Within rev-vdW-DF2//r2SCAN+rVV10, the removal of one surface atom as SrBr2(g) on initially clean SrO-ended tetragonal SrTiO₃(001) slab in which 5.0 O nm⁻² have each been replaced by 2 Br (lateral cell area of 1.21 nm²) (remark: not checked against measurements; a rebuilt layer, which a real surface needn't reach; an upper bound) is found to have a ΔE_rem (minimum over sites found, any ligands supplied by the surface) of 3.10 eV.

Cleavage fracture on a (0001) plane decorated with Ni_Ru substitutional defects in elemental ruthenium [P6₃/mmc, hexagonal] (Ni coverage 3.95 atoms nm⁻² or 1 per 4 primitive 1×1 cells, no net cell charge, cleavage through a 2.13 Å interlayer gap) was studied in DFT-r2SCAN, where its energy per unit area to pull the two half-crystals rigidly apart by 0.25 Å equals 0.460 J/m², its energy per unit area to pull the two half-crystals rigidly apart by 0.45 Å equals 1.154 J/m², its energy per unit area to pull the two half-crystals rigidly apart by 0.52 Å equals 1.415 J/m², its energy per unit area to pull the two half-crystals rigidly apart by 0.65 Å equals 1.896 J/m², its energy per unit area to pull the two half-crystals rigidly apart by 0.9 Å equals 2.758 J/m² and its energy per unit area to pull the two half-crystals rigidly apart by 1.4 Å equals 4.049 J/m².

a superlattice of alternating (110) layers of perovskite BaTiO₃ and BaZrO₃ (2 and 2 cation planes in turn, stress-free, space group Pma2, pseudocubic axes a ≤ b) was studied in r2SCAN+rVV10 (remark: this method missed its lab check; the cell is polar, so this may be a frozen ferroelectric's response), where its soft phonon frequency for polarization along a equals 104 cm^-1, its soft-mode frequency along the b axis equals 104 cm^-1, its frequency of the c-polarised soft phonon equals 138 cm^-1, its proportion of the ionic dielectric response along a arising from the soft phonon equals 0.11, its Δε_soft/ε_ion along b equals 0.11 and its c-axis soft-mode contribution normalized to the c-axis ionic dielectric constant equals 0.31.

An O atom (bonded to 4 In; to 4 In and 1 Ga without the defect; 2.70 Å from the defect) at an O vacancy holding one H (charge +1; as H on metal; the missing O was bonded to 1 In and 2 Ga; nearest metals Ga at 1.9 Å, Ga at 2.5 Å, In at 2.6 Å, In at 2.9 Å and Ga at 3.6 Å) in In-Ga-O in the amorphous phase (In:Ga at. ratio 2:1) was studied in DFT-r2SCAN (remark: not checked against measurements; a learned potential made the glass; without the cell's charged background, about 0.2 eV higher per unit of positive charge; with the core hole its sign may differ), where its O 1s XPS binding energy shift (initial-state approximation) referenced to the mean of all O sites in the defect-free film equals -0.55 eV and its O 1s binding energy shift without final-state effects, relative to the same atom in the absence of the defect equals -0.12 eV.

Within ωB97M-V/SMD//B3LYP-D4, the aqueous cleavage of the Sn-O bond of Sn(OH)3-OSn(OH)2CH3 (a cluster model of a tin-oxo resist) by F⁻ (+3 explicit H₂O, c(etchant) = 1 mol/L, metal first coordinates the entering group, alternative to the most favorable path found) (remark: this method missed its lab check; the metal has fewer neighbors than in many solids, so may react far more easily than its film; the metal may hold too few waters; ωB97M-V's barriers on metals are below measured ones; forms with a further bridge, which can be much lower, were left out) is found to have a Gibbs energy of activation at 25 °C taken as the largest increase from the reactants or any preceding minimum of 53.7 kJ mol⁻¹.

Within PBEsol ΔSCF on r2SCAN+rVV10 geometries, an O atom (in C5HF6O2; bonded to C, and to Zn of the surface) of reacted hexafluoroacetylacetone (enol) (split into C5HF6O2 (on Zn) and H (on O)) on hydroxylated wurtzite ZnO(10-10), with 3.0 terminal OH, 3.0 bridging OH and 3.0 H2O per nm² (coverage 0.75 per nm²) (remark: not checked against measurements; other products may be lower) is found to have an O 1s binding energy shift with respect to O bonded to C in Hhfac vapor of -2.38 eV.

An In atom (neighbours O at 2.04, 2.11, 2.12, 2.14 and 2.28 Å; nearest metal Zn at 3.04 Å; 2.24 Å from the defect) at an O vacancy with one H 2.7 Å away (charge 0; as H on metal; the missing O was bonded to 2 In and 1 Zn; the metals nearest to the vacant site are In at 1.7 Å, Zn at 2.1 Å, In at 2.2 Å, In at 3.1 Å and Zn at 3.7 Å) in amorphous In-Zn oxide (In:Zn = 1:1) was studied in LAK on r2SCAN geometries (remark: not checked against measurements; a learned potential made the glass; the isotropic part lacks core polarization; this form is never the stable one in HSE06), where its Fermi contact term for ¹¹⁵In equals -27.8 MHz, its smallest-magnitude principal value of the ¹¹⁵In hyperfine tensor equals -14.6 MHz, its ¹¹⁵In A-tensor principal value (middle by absolute value) equals -33.7 MHz and its largest-magnitude principal value of the ¹¹⁵In hyperfine tensor equals -35.0 MHz.

Pᵢ migration in scandium trialuminide [Pm3̄m, cubic] (at 1 bar P2, assuming a dilute solution and no compound formation) was studied in RPBE + harmonic transition-state theory on rescaled r2SCAN geometries and vibrations (remark: not checked against measurements), where its log₁₀[Φ/(atoms m⁻¹ s⁻¹)] at 400 °C equals -2.4.